DFT results

Q: What does rev-vdW-DF2//r²SCAN+rVV10 give for AlCl3 adsorbed on bare monoclinic HfO2(001) (coverage 0.95 per nm², reacted: split into AlCl2 (on Hf and O) and Cl (on Hf), 1 Al-Cl bond opened) (remark: not checked against measurements; counts from the monomer, though the vapour can be largely dimers; the surface is metastable, as it has a lower form; other products may be lower)?
A: The reactive adsorption energy from the gas (negative if exothermic) is -4.39 eV.

Task: estimate the r²SCAN on r²SCAN+rVV10 geometries result for one H2O molecule in Si46N32C26H28 model of a-SiCN:H at 21 at% H (bottleneck of one supercell, Si4C3N1 ring, centered 1.4 Å from the nearest atom of the pristine host, shortest guest–host distance 1.51 Å for H···C) (remark: not checked against measurements; the glass is a bond-switching model; for the intact gas, which may also react with the glass; a lower path may be missing).
Answer: barrier to permeation (highest point of the easiest path through the glass, relative to the free gas) 5.59 eV and barrier to diffusion (highest point of the easiest path through the glass, relative to the lowest site) 5.94 eV

Task: estimate the transition-state theory on optB88-vdW//r²SCAN+rVV10 (no better than guessing on published processes) result for the initial uptake of MoCl5 after the inhibitor (dimethylamino)trimethylsilane (100 Pa; a full layer wherever it stays) on pristine Ru(0001) compared to a-SiO2 with a surface OH density of 4.1 per nm² (precursor gas at 10 Pa) (remark: r2SCAN+rVV10 missed its lab check on sticking probabilities; first steps on ideal surfaces, not a film's selectivity; one patch of a glass that a learned potential made; the slab has a lower form; this approach missed its lab check on selectivity; uptake on Ru(0001) may be too high).
Answer: log10 of the uptake rate on Ru(0001) over that on SiO2 (250 °C) 13.7

Task: estimate the r²SCAN + Landauer transport result for the Σ37 (610)[001] symmetric tilt grain boundary in fcc Ir (remark: this method missed its lab check; may not be converged).
Answer: specific resistance 0.482 fΩ m², mean electron reflection probability 49.5 % and Landauer conductance per area 1.027 ×10¹⁵ S/m²

Q: What does DD-RSH-CAM give for Cr(Ti) in tetragonal PbTiO3 (P4mm, No. 99) (remark: less sure for a partly filled d or f shell; a charge may not be stable; this method missed its lab check)?
A: The transition level above valence band (+1/0) is 0.05 eV and the transition level below conduction band (+1/0) is 3.83 eV.

Task: estimate the ωB97M-V//ωB97X-D3(BJ) result for the gas-phase dissociative ionization e⁻ + CrCp → Cr + Cp⁺ + 2 e⁻ (remark: not checked against measurements).
Answer: thermochemical threshold energy at 0 K 10.82 eV

Task: estimate the transition-state theory on HSE06-D3(BJ)//r²SCAN+rVV10 result for MoCl5 adsorbed on a full inhibitor layer of trimethoxy(propyl)silane (bound by Si(nPr)(OMe)3 + H* → SiC5H13O2* + CH4O; 2.3 per nm²) on hydroxylated monoclinic ZrO2(-111) with 4.5 bridging OH nm⁻² (lateral cell area 1.33 nm², under 10 Pa of gas) (remark: not checked against measurements; with estimated vibrations).
Answer: log10 of the equilibrium fractional coverage by the intact molecule, ignoring reactions (400 °C) -8.6

Task: estimate the r²SCAN+rVV10 result for magnesium- and tantalum-codoped wurtzite GaN, with 8.33% and 4.17% of cation sites occupied, respectively (stress-free, Ga42Mg4Ta2N48 SQS supercell, one configuration).
Answer: effective coordination number of N 4.0 and mean bond length of N 1.954 Å

Task: estimate the r²SCAN molecular dynamics result for a struck Al lattice atom in Al2O3 (corundum, CN = 6 (O), 190 atoms, 0 K, PKA direction [1 -0.81 -0.19 -0.49], 39° off a PKA-to-ligand vector, impact parameter b = 0.7 Å to Al 3.1 Å ahead).
Answer: greatest kinetic energy of any other atom (after a recoil of 11.9 eV) 2.0 eV, greatest kinetic energy of any other atom (after a recoil of 14.3 eV) 2.4 eV, greatest kinetic energy of any other atom (after a recoil of 17.2 eV) 2.7 eV, greatest kinetic energy of any other atom (after a recoil of 20.6 eV) 3.2 eV, greatest kinetic energy of any other atom (after a recoil of 24.8 eV) 3.5 eV and greatest kinetic energy of any other atom (after a recoil of 29.7 eV) 4.4 eV

Q: What does ωB97X-D3(BJ) give for gaseous Ti(NH2) (name: amidotitanium)?
A: The harmonic wavenumber (mode 1 of 6 in ascending order) is 426 cm-1, the harmonic wavenumber (mode 2 of 6 in ascending order) is 475 cm-1, the harmonic wavenumber (mode 3 of 6 in ascending order) is 647 cm-1, the harmonic wavenumber (mode 4 of 6 in ascending order) is 1572 cm-1, the harmonic wavenumber (mode 5 of 6 in ascending order) is 3530 cm-1 and the harmonic wavenumber (mode 6 of 6 in ascending order) is 3611 cm-1.

Task: estimate the DFT-r2SCAN result for an In atom (bonded to 5 O; 2.78 Å from the defect) at interstitial H (charge -1; as H on metal; nearest metals Zn at 1.7 Å, In at 1.8 Å, Zn at 2.8 Å, In at 2.8 Å and Ga at 2.9 Å) in InGaZnO4 with an amorphous structure (remark: not checked against measurements; a learned potential made the glass; usually not the lowest form at this charge; without the cell's charged background, about 0.2 eV higher per unit of positive charge; with the core hole its sign may differ).
Answer: initial-state In 1s binding-energy shift (relative to its element's mean in the defect-free film) -0.10 eV and initial-state In 1s binding-energy shift (relative to the same atom without the defect) -0.06 eV

Task: estimate the rev-vdW-DF2//r²SCAN+rVV10 result for octamethylcyclotetrasiloxane adsorbed on α-cristobalite SiO2(101) with 4.9 single silanols per nm² (coverage 0.61 per nm², intact) (remark: the same calculation in r2SCAN+rVV10 missed its lab check).
Answer: adsorption energy (negative if bound) -0.94 eV

Task: estimate the r²SCAN ΔSCF result for an O atom (neighbours Ga at 1.90 Å (which has 3 O), Ga at 1.91 Å (4 O), Zn at 2.17 Å (5 O), In at 2.19 Å (5 O); 2.96 Å from the defect) at an O vacancy (charge 0; the missing O was bonded to 1 In and 2 Ga; nearest metals Ga at 1.5 Å, Ga at 1.6 Å, In at 2.7 Å, Zn at 3.3 Å and In at 3.5 Å) in a-InGaZnO (In:Ga:Zn = 1:3:2) (remark: not checked against measurements; a learned potential made the glass).
Answer: core-level O 1s binding-energy shift (relative to its element's mean in the defect-free film) 0.29 eV

Task: estimate the PBEsol on r²SCAN geometries result for Cu(i) in orthorhombic MoN (Pnma, No. 62) (remark: not checked against measurements; the perfect host can distort, which makes this less sure).
Answer: solution energy (against bulk Cu) 6.39 eV

Task: estimate the r²SCAN-D4/SMD//B3LYP-D4 result for the aqueous cleavage of the Si-O bond of Si(OH)F2-OSiH3 (a cluster model of SiO2) by H3PO4 with H3O⁺ (3 further explicit waters, etchant at 1 mol/L, its parts already together, associative path) (remark: this method missed its lab check).
Answer: Gibbs energy of the reactant complex relative to the separated reactants (25 °C) 15.1 kJ/mol, Gibbs energy of the first transition state relative to the separated reactants (Si-O forms, 25 °C) 34.1 kJ/mol, Gibbs energy of the first intermediate relative to the separated reactants (adduct, 25 °C) 23.3 kJ/mol, Gibbs energy of the second transition state relative to the separated reactants (H transfer, 25 °C) 49.3 kJ/mol, Gibbs energy of the second intermediate relative to the separated reactants (adduct, 25 °C) 48.5 kJ/mol and Gibbs energy of the third transition state relative to the separated reactants (Si-O breaks, 25 °C) 53.4 kJ/mol

Q: What does LC-ωPBE-D3(BJ)/SMD//B3LYP-D4 give for the aqueous cleavage of the Si-N bond of Si(NHSiH3)3-NH2 (a cluster model of silicon nitride) by H2SO4 (3 further explicit waters, etchant at 1 mol/L, its parts already together, associative path) (remark: this method missed its lab check; ωB97M-V's Si-N barriers are far below those from measured etch rates)?
A: The Gibbs energy barrier at 25 °C (largest rise from the reactants or any minimum reached first) is 30.7 kJ/mol and the log10 of the Eyring rate per bond in s⁻¹ (25 °C, 1 mol/L of preassociated etchant) is 7.4.

Q: What does r²SCAN+rVV10 give for an antiparallel bilayer of SnS2 with its upper layer shifted 1/6 of the cell's long diagonal from AbC CbA stacking (under a vertical pressure of 8 GPa, sites lettered from the bottom, anions in capitals, AbC AcB is at 1/3) (remark: not checked against measurements)?
A: The energy (enthalpy) relative to AbC AcB stacking is 269.04 meV per unit cell, the interlayer spacing between the facing atomic planes is 2.775 Å and the electrostatic potential step (vacuum above minus below) is 28.4 mV.

Task: estimate the DFT-r2SCAN result for an In atom (neighbours O at 2.07, 2.17, 2.18, 2.19 and 2.40 Å; H at 1.91 Å; nearest metal Zn at 3.05 Å; 1.91 Å from the defect) at interstitial H (charge 0; as H on metal; nearest metals In at 1.9 Å, Ga at 2.0 Å, Zn at 2.4 Å, In at 3.5 Å and Zn at 3.6 Å) in amorphous In-Ga-Zn oxide (In:Ga:Zn = 3:1:1) (remark: a learned potential made the glass; the structure isn't a minimum in HSE06; this form is never the stable one in HSE06).
Answer: net s spin on the atom (in its PAW sphere) -0.009 electrons, net p spin on the atom (in its PAW sphere) -0.001 electrons and net d spin on the atom (in its PAW sphere) 0.019 electrons

Task: estimate the harmonic transition-state theory on RPBE//rev-vdW-DF2 result for the reaction SiN(CH3)2* → N(CH3)2* + Si* on Ru/Si-terminated CsCl-type RuSi(110).
Answer: log10 of the forward rate constant in s⁻¹ (200 °C) -4.0, log10 of the forward rate constant in s⁻¹ (300 °C) -1.2, log10 of the forward rate constant in s⁻¹ (400 °C) 0.8 and log10 of the backward rate constant in s⁻¹ (300 °C, per site at unit coverages) 13.0

Q: What does RPBE//rev-vdW-DF2 give for adsorbed N2H4 on Mo(110) (cyclopentadienyl precoverage 1.7 nm⁻²) (1.75 nm² surface supercell) (remark: the same calculation in rev-vdW-DF2 missed its lab check on clean surfaces)?
A: The adsorption energy (negative if bound) is -0.49 eV.

Task: estimate the CCSD(T)//ωB97X-D3(BJ) result for the gas-phase ion-pair formation e⁻ + nPrSH → CH3CH2CHSH⁺ + H⁻ + e⁻ (parent molecule: 1-propanethiol) (remark: not checked against measurements).
Answer: thermochemical threshold energy at 0 K 10.03 eV

Task: estimate the DFT-PBEsol result for a 3-atom Ti cluster on θ-TaN(0001), with a full layer of NH in the places of the next N (lowest form found, including any reaction with the surface) (remark: the same calculation in r2SCAN+rVV10 missed its lab check; it reacts with the surface, and a lower structure may well be missing; an idealized termination).
Answer: binding energy per atom against isolated adatoms (positive if bound) 0.31 eV, energy per atom relative to the bulk metal -1.63 eV and binding energy per atom against free atoms (positive if bound) 7.46 eV

Q: What does r²SCAN+rVV10 give for Ca adatom on porous free-standing graphene lacking one six-atom ring, with 6 in-plane O atoms taking the place of the rim atoms (remark: this method missed its lab check)?
A: The binding energy (at its deepest site, against the free atom, positive if bound) is 2.17 eV, the energy relative to bulk Ca (at its deepest site) is 0.07 eV and the energy relative to an adatom on the pristine sheet (at its deepest site) is -0.98 eV.

Q: What does DFT-PBEsol give for anatase TiO2:Zr (1 Zr_Ti per 8 f.u.) ((001)-oriented film under 0% biaxial strain, space group P-42m, axes of the ideal anatase cell with a ≤ b, single domain, 0 K, constant strain) (remark: the same calculation in r2SCAN+rVV10 missed its lab check)?
A: The mean static permittivity is 71.9, the static permittivity normal to the film is 27.3, the static permittivity along a is 94.2, the static permittivity along b is 94.2 and the static permittivity along c is 27.3.